Simulation summary

With r2SCAN+rVV10, we obtain for the reaction Al-O + HCl → Al-Cl + H-O of one molecule with one Al-O bond in glassy Al3O3N (bare site, d(Al–O) = 1.7 Å at one site picked for a low product energy, attacked Al coordination 4 O, leaving O coordination 2 Al, ∠ to bond 166°) (remark: a learned potential made the glass) a Bader effective charge of the Al being attacked of 2.49 e and a partial charge (Bader) on the leaving O of -1.64 e.
Calculations on the reaction Al-O + H2S → Al-SH + H-O of one molecule with one Al-O bond in glassy LaAlO3 (product, representative 1.76 Å bond, attacked Al with 4 O neighbours, leaving O with 2 Al + 1 La neighbours at 120° and 134° to the bond) with r2SCAN+rVV10 (remark: a learned potential made the glass; other bonds change too; the molecule falls apart with no barrier; the attacked bond doesn't fully break) yield a Bader effective charge of the Al being attacked of 2.46 e, a partial charge (Bader) on the leaving O of -1.53 e, a Bader effective charge of the S atom originating from the molecule of -0.71 e and a partial charge (Bader) on the transferred H of 0.65 e.